Crystal  Symmetry  Method  Remark  Density of states within about 0.4 eV of the Fermi energy [states/eV per atom]  Spin polarization P close to the Fermi level [%]  Largest atomic spin magnetic moment [Bohr magnetons]
CoNi4Fe3  I4/mmm  PBEsol  doubtful  0.821  -36.75  2.723